DFT results

We ran r2SCAN+rVV10//rev-vdW-DF2 on the reaction AlH(CH3)2* → Al(CH3)2* + H* on Al-terminated γ-TiAl(110) precovered with 8.8 Cl per nm² (1.37 nm² cell) (remark: the same calculation in rev-vdW-DF2 missed its lab check on clean surfaces' barriers; the layer has a lower arrangement that the search missed; the surface itself rearranges; counts from the reactant's rearranged layer; the top may be too high, as its layer is in a higher form than the reactant's; the search may have missed a lower arrangement of the layer; may include a further rebuilding of the surface; the layer is metastable; any barrier to entering the layer is left out; the slab's lower magnetic state isn't used) and found that its Ea,app (from the gas-phase reactant) is -0.93 eV.

When the band of the Si-O stretch of OH bonded to Si (mixed with the bend of OH bonded to Si; motion of the slab's own bonds; the higher in wavenumber of 2 such; 2 modes per cell) at the reacting site before the step O-H* + SiMe3(NMe2) → O-SiMe3* + HNMe2 on Si0.5Ge0.5(100) dimer row with OH on Si and H on Ge in every dimer, alternating side to side (1.2 nm² cell) is calculated with DFT-PBEsol (remark: not checked against measurements; one random arrangement of the alloy; rough, from few k-points), the IR intensity per cell summed over both in-plane directions is 160 km/mol.

When the reaction N2H4* → 2 NH2* on Ru(0001) precovered with 1.9 chd per nm² (1.59 nm² cell, chd: 1,3-cyclohexadiene) is calculated with RPBE//rev-vdW-DF2, the energy barrier for the surface reaction from the adsorbed initial state is 0.25 eV and the reverse barrier height, Eb,rev, from products at infinite separation on the surface is 2.06 eV.

We ran harmonic transition-state theory on optB88-vdW//rev-vdW-DF2 on the elementary step AlI3* → AlI2* + I* on NiAl(110) (Al/Ni termination, CH2CHCH2 precoverage 3.2 nm⁻²) (0.94 nm² cell) (remark: the same calculation in rev-vdW-DF2 missed its lab check on clean surfaces' barriers; the surface itself rearranges; may be too fast, as any rise to the separated fragments isn't counted) and found that its log10 γ (reaction probability per gas-phase collision with the surface, no blocking by the layer, 300 °C) is 0.0.

When an anatase-based superlattice with TiO2 and SnO2 layers parallel to the (100) plane (3 and 1 cation planes in turn, stress-free, space group Pmma, the ideal anatase cell's axes) is calculated with PBEsol on r2SCAN+rVV10 geometries (remark: not checked against measurements), the site-averaged aa component of the O Born effective charge tensor is -2.93 e, the mean Born charge of oxygen in the b direction is -2.83 e and the site-averaged BEC of O along c is -2.60 e.

When Sc solute in hexagonal titanium (Ti) [P63/mmc] is calculated with optB86b-vdW on r2SCAN geometries (remark: the same calculation in r2SCAN missed its lab check on differences between solutes; this route is in doubt), the equilibrium Ea for diffusion via vacancies, from the ground-state site is 2.60 eV.

When the reactant complex of the gas-phase ligand exchange AlH(CH3)2 + Si(CH3)3(N(CH3)2) → AlH(N(CH3)2)(CH3) + Si(CH3)4 (singlet) is calculated with PW6B95-D3(BJ)//ωB97X-D3(BJ) (remark: not checked against measurements), the ΔH(298 K) relative to separated reactants is -109.7 kJ/mol.

When N,Cl-codoped polar orthorhombic ZrO2 (Pca2_1) with N on 3.12% and Cl on 3.12% of the anion sites (stress-free, Zr32O60N2Cl2 cell) is calculated with r2SCAN+rVV10, the mean strain-clamped static permittivity, electronic plus ionic is 25.8, the static relative permittivity εr along the long axis a at constant strain is 22.3, the static dielectric constant along b at fixed strain is 26.9 and the static k value along the polar c axis at fixed strain is 28.2.